First-principles data

We ran r2SCAN + SOC on rhombohedral AgBiTe2 [R-3m, no. 166] (remark: The undoped crystal's own electrons and holes change the coefficient by 10 μV/K or more up to 10²⁰ per cm³ at 300 K, up to 10²⁰ at 600 K and up to 10²¹ at 900 K, and the second set's often at heavier doping and lower temperature too. Those values hang on the overlap, and on giving electrons and holes the same relaxation time. r2SCAN can close a real gap. HSE06 gives these bands a gap of 0.15 eV) and found that its undoped electrical conductivity over relaxation time along the a axis at 300 K is 7.8 ×10¹⁸ per Ω m s, its undoped electrical conductivity over relaxation time along the a axis at 600 K is 21 ×10¹⁸ per Ω m s, its undoped electrical conductivity over relaxation time along the a axis at 900 K is 39 ×10¹⁸ per Ω m s, its intrinsic c-axis conductivity per unit relaxation time (σ_c/τ) at T = 300 K is 8.7 ×10¹⁸ per Ω m s, its intrinsic c-axis conductivity per unit relaxation time (σ_c/τ) at T = 600 K is 23 ×10¹⁸ per Ω m s and its intrinsic c-axis conductivity per unit relaxation time (σ_c/τ) at T = 900 K is 42 ×10¹⁸ per Ω m s.

We ran HSE06 + SOC on trigonal Bi2Se5Sn2 [P-3m1, no. 164] and found that its intrinsic σ/τ at 300 K is 0.11 ×10¹⁸ per Ω m s, its intrinsic σ/τ at 600 K is 1.2 ×10¹⁸ per Ω m s and its intrinsic σ/τ at 900 K is 3.3 ×10¹⁸ per Ω m s.

When monoclinic Ba3Li4Sn8 [C2/m, no. 12] is calculated with r2SCAN + SOC (remark: The undoped crystal's own electrons and holes change the coefficient by 10 μV/K or more up to 10²⁰ per cm³ at 300 K, up to 10²¹ at 600 K and up to 10²¹ at 900 K, and the second set's often at heavier doping and lower temperature too. Those values, of which some even have their sign reversed, hang on the overlap, and on giving electrons and holes the same relaxation time. r2SCAN can close a real gap. HSE06 gives these bands no gap), the electrical conductivity divided by relaxation time (undoped, third-best conducting axis, 300 K) is 25 ×10¹⁸ per Ω m s, the electrical conductivity divided by relaxation time (undoped, third-best conducting axis, 600 K) is 26 ×10¹⁸ per Ω m s and the electrical conductivity divided by relaxation time (undoped, third-best conducting axis, 900 K) is 28 ×10¹⁸ per Ω m s.

When Li2La2Si3 [Cmcm] is calculated with r2SCAN + SOC (remark: The undoped crystal's own electrons and holes change the coefficient by 10 μV/K or more up to 10²⁰ per cm³ at 300 K, up to 10²¹ at 600 K and up to 10²¹ at 900 K, and the second set's often at heavier doping and lower temperature too. Those values, of which some even have their sign reversed, hang on the overlap, and on giving electrons and holes the same relaxation time. r2SCAN can close a real gap. HSE06 gives these bands no gap), the undoped electrical conductivity over relaxation time along the a axis at 300 K is 55 ×10¹⁸ per Ω m s, the undoped electrical conductivity over relaxation time along the a axis at 600 K is 65 ×10¹⁸ per Ω m s, the undoped electrical conductivity over relaxation time along the a axis at 900 K is 74 ×10¹⁸ per Ω m s, the intrinsic σ/τ along b at 300 K is 19 ×10¹⁸ per Ω m s, the intrinsic σ/τ along b at 600 K is 26 ×10¹⁸ per Ω m s and the intrinsic σ/τ along b at 900 K is 31 ×10¹⁸ per Ω m s.

We ran r2SCAN + SOC on rhombohedral AgInSe2 [R-3m, no. 166] (remark: The undoped crystal's own electrons and holes change the coefficient by 10 μV/K or more up to 10²¹ per cm³ at 300 K, up to 10²¹ at 600 K and up to 10²¹ at 900 K, and the second set's often at heavier doping and lower temperature too. Those values hang on the overlap, and on giving electrons and holes the same relaxation time. r2SCAN can close a real gap. HSE06 gives these bands a gap of 0.15 eV) and found that its intrinsic σ/τ at 300 K is 29 ×10¹⁸ per Ω m s, its intrinsic σ/τ at 600 K is 42 ×10¹⁸ per Ω m s and its intrinsic σ/τ at 900 K is 58 ×10¹⁸ per Ω m s.

When 2H-MoS2 [P63/mmc] is calculated with r2SCAN + SOC (remark: The undoped crystal's own electrons and holes change the coefficient by 10 μV/K or more up to 10¹⁸ per cm³ at 900 K, and the second set's often at heavier doping and lower temperature too. Those values hang on the gap, and on giving electrons and holes the same relaxation time. r2SCAN usually makes a gap too narrow. HSE06 gives these bands a gap of 1.46 eV), the intrinsic σ/τ at 600 K is 0.00049 ×10¹⁸ per Ω m s and the intrinsic σ/τ at 900 K is 0.024 ×10¹⁸ per Ω m s.

When rhombohedral InNbO3 [R-3, no. 148] is calculated with r2SCAN + SOC (remark: The undoped crystal's own electrons and holes change the coefficient by 10 μV/K or more up to 10¹⁸ per cm³ at 900 K, and the second set's often at heavier doping and lower temperature too. Those values hang on the gap, and on giving electrons and holes the same relaxation time. r2SCAN usually makes a gap too narrow. HSE06 gives these bands a gap of 1.53 eV), the intrinsic σ/τ at 600 K is 0.00034 ×10¹⁸ per Ω m s and the intrinsic σ/τ at 900 K is 0.019 ×10¹⁸ per Ω m s.

When rhombohedral AsSbSe2Te [R3m, no. 160] is calculated with HSE06 + SOC, the intrinsic σ/τ at 300 K is 0.0014 ×10¹⁸ per Ω m s, the intrinsic σ/τ at 600 K is 0.11 ×10¹⁸ per Ω m s and the intrinsic σ/τ at 900 K is 0.69 ×10¹⁸ per Ω m s.

When orthorhombic ordered In2Se0.5S2.5 [Pmmn, no. 59] is calculated with r2SCAN + SOC (remark: The undoped crystal's own electrons and holes change the coefficient by 10 μV/K or more up to 10¹⁹ per cm³ at 900 K, and the second set's often at heavier doping and lower temperature too. Those values hang on the gap, and on giving electrons and holes the same relaxation time. r2SCAN usually makes a gap too narrow. HSE06 gives these bands a gap of 1.27 eV), the intrinsic σ/τ at 600 K is 0.0022 ×10¹⁸ per Ω m s and the intrinsic σ/τ at 900 K is 0.058 ×10¹⁸ per Ω m s.

We ran r2SCAN + SOC on monoclinic AgCuGeSe3 [Cc, no. 9] (remark: The undoped crystal's own electrons and holes change the coefficient by 10 μV/K or more up to 10¹⁹ per cm³ at 300 K, up to 10²⁰ at 600 K and up to 10²⁰ at 900 K, and the second set's often at heavier doping and lower temperature too. Those values, of which some even have their sign reversed, hang on the gap, and on giving electrons and holes the same relaxation time. r2SCAN usually makes a gap too narrow. HSE06 gives these bands a gap of 0.41 eV) and found that its intrinsic σ/τ at 300 K is 0.42 ×10¹⁸ per Ω m s, its intrinsic σ/τ at 600 K is 1.7 ×10¹⁸ per Ω m s and its intrinsic σ/τ at 900 K is 3.7 ×10¹⁸ per Ω m s.

We ran HSE06 + SOC on orthorhombic NiS5Ta2 [Cmcm, no. 63] and found that its intrinsic σ/τ at 300 K is 0.00072 ×10¹⁸ per Ω m s, its intrinsic σ/τ at 600 K is 0.16 ×10¹⁸ per Ω m s and its intrinsic σ/τ at 900 K is 1.1 ×10¹⁸ per Ω m s.

When monoclinic AgAuTe [C2/m, no. 12] is calculated with r2SCAN + SOC (remark: The undoped crystal's own electrons and holes change the coefficient by 10 μV/K or more up to 10²¹ per cm³ at 300 K, up to 10²¹ at 600 K and up to 10²¹ at 900 K, and the second set's often at heavier doping and lower temperature too. Those values hang on the overlap, and on giving electrons and holes the same relaxation time. r2SCAN can close a real gap. HSE06 gives these bands no gap), the intrinsic σ/τ at 300 K is 83 ×10¹⁸ per Ω m s, the intrinsic σ/τ at 600 K is 84 ×10¹⁸ per Ω m s and the intrinsic σ/τ at 900 K is 87 ×10¹⁸ per Ω m s.

When AgBSe2 [C2/c] is calculated with r2SCAN + SOC, the intrinsic σ/τ at 900 K is 0.0026 ×10¹⁸ per Ω m s.

We ran HSE06 + SOC on tetragonal Ag2CdSnTe4 [I-42m, no. 121] and found that its undoped electrical conductivity over relaxation time along the a axis at 300 K is 0.00045 ×10¹⁸ per Ω m s, its undoped electrical conductivity over relaxation time along the a axis at 600 K is 0.053 ×10¹⁸ per Ω m s, its undoped electrical conductivity over relaxation time along the a axis at 900 K is 0.34 ×10¹⁸ per Ω m s, its intrinsic c-axis conductivity per unit relaxation time (σ_c/τ) at T = 300 K is 0.00045 ×10¹⁸ per Ω m s, its intrinsic c-axis conductivity per unit relaxation time (σ_c/τ) at T = 600 K is 0.053 ×10¹⁸ per Ω m s and its intrinsic c-axis conductivity per unit relaxation time (σ_c/τ) at T = 900 K is 0.32 ×10¹⁸ per Ω m s.

When CaMoN3 [C2/m] is calculated with r2SCAN + SOC (remark: The undoped crystal's own electrons and holes change the coefficient by 10 μV/K or more up to 10¹⁹ per cm³ at 900 K, and the second set's often at heavier doping and lower temperature too. Those values hang on the gap, and on giving electrons and holes the same relaxation time. r2SCAN usually makes a gap too narrow. HSE06 gives these bands a gap of 1.73 eV), the undoped electrical conductivity over relaxation time along the best-conducting direction at 600 K is 0.00062 ×10¹⁸ per Ω m s, the undoped electrical conductivity over relaxation time along the best-conducting direction at 900 K is 0.036 ×10¹⁸ per Ω m s, the undoped σ/τ along the second-best conducting axis at 600 K is 0.00039 ×10¹⁸ per Ω m s, the undoped σ/τ along the second-best conducting axis at 900 K is 0.025 ×10¹⁸ per Ω m s, the electrical conductivity divided by relaxation time (undoped, third-best conducting axis, 600 K) is 7.3e-05 ×10¹⁸ per Ω m s and the electrical conductivity divided by relaxation time (undoped, third-best conducting axis, 900 K) is 0.0039 ×10¹⁸ per Ω m s.

When rhombohedral Ag3Te3Y [R-3, no. 148] is calculated with HSE06 + SOC, the intrinsic σ/τ at 900 K is 0.00055 ×10¹⁸ per Ω m s.